Computed values

When P substituting for Ni at the Σ5 (210)[001] symmetric tilt grain boundary in NiAl with the CsCl structure (Γ = 1/0.73 atoms/nm²) is calculated with r2SCAN meta-GGA (remark: not checked against measurements; the host has moments that may be an artifact), the Rice-Wang strengthening energy per solute atom (positive = strengthening, negative = embrittling), solute in its most stable site on either fracture surface is -2.24 eV, the change in the Griffith work of interfacial separation due to the solute (most stable site on either fracture surface) is -0.49 J m⁻² and the surface segregation energy from a substitutional site in bulk NiAl, solute at its most stable site on either fracture surface (negative if bound) is -3.73 eV.
We ran ωB97M-V//ωB97X-D3(BJ) on gaseous IrFCl2 (name: dichlorofluoroiridium) (remark: not checked against measurements; a ground state's spin is unsure) and found that its adiabatic ionisation potential (AIP) is 9.94 eV.